Calculated properties

At the GGA-PBEsol level, HfAuIn [F-43m] (+1% biaxial strain in the (001) plane) shows a ΔE vs. the undeformed cell of 2.326 meV/atom and an average in-plane normal stress (+ tensile, − compressive) of 1.804 GPa.

At the r2SCAN meta-GGA level, ZrMo3Ga2C2 [No. 156] shows a mean atomic volume of 14 Å3/atom.

At the B3LYP level, MgCu2SiSe4 [No. 31] (+4.5% shear strain between [010] and [100]) shows a calculated energy band gap of 2.4 eV.

At the SevenNet-l3i5 (machine-learned potential) level, γ′-Ni3Al [Pm-3m] (remark: without LO-TO splitting) shows a highest phonon wavenumber at q = 0 (without LO–TO splitting) of 319 1/cm.

At the TASK level, BaMgPt2O6 [Amm2] (remark: doubtful) shows an electron effective mass m* of 2.08 m_e.

According to r2SCAN meta-GGA, MnInAl2 [No. 139] (remark: doubtful) has a minimum optical phonon frequency ω_min at the Γ point (imaginary modes negative) of 104.8 1/cm.

According to GGA-PBEsol, Cu2HgTiS4 [No. 121] (remark: without LO-TO splitting) has a highest phonon wavenumber at q = 0 (without LO–TO splitting) of 410 1/cm.

According to PET-MAD-S 1.6 (machine-learned potential), CsRbNa2S2 [No. 99] has a Voigt–Reuss–Hill shear modulus of 12.28 GPa, a polycrystalline Young's modulus (Hill) of 31.32 GPa, an elastic tensor component C11 of 46.02 GPa, an elastic tensor component C12 of 6.55 GPa, an elastic tensor component C13 of 18.11 GPa and an elastic tensor component C33 of 31.85 GPa.

According to GGA-PBEsol, SrYAl4 [No. 216] (+0.5% biaxial strain in the (110) plane) has a minimum optical phonon frequency ω_min at the Γ point (imaginary modes negative) of 137.5 1/cm.

According to HSE06 hybrid DFT, Zn2AsBr [No. 122] (on the lattice of Zn2PBr) has a calculated energy band gap of 2.3 eV.

At the SevenNet-0 (machine-learned potential) level, FeIrRhGe [F-43m] shows a minimum optical phonon frequency ω_min at the Γ point (imaginary modes negative) of -26.02 1/cm.

According to DFT-LDA, SiSn [No. 8] has an electronic density of states near the Fermi level (within about 0.2 eV) of 0.413 states/eV per atom.